Calculated properties

Ge5N6O3Re in P1, far pair by PBE0 (remark: doubtful) → calculated widest gap near the Fermi level 2.323 eV
NiTa in P6_3/mmc, point defect Pd_Ni, 1 in 18 by r2SCAN meta-GGA → density of states within about 0.4 eV of the Fermi level 1.034 states/eV per atom
Ga3PtY4 in P1, point defect Ga_Y^{0} (next to 3 Ga and 4 Pt), 32-atom cell, from the pure elements by HSE06 hybrid DFT (remark: doubtful: it includes the strain energy of another functional's geometry) → defect formation energy 1.77 eV
CuNb2 in I4/mcm, (1 0 1) slab, 5.7 Å film by r2SCAN+SOC (remark: doubtful: it includes the strain energy of another functional's geometry) → surface energy 2.39 J/m2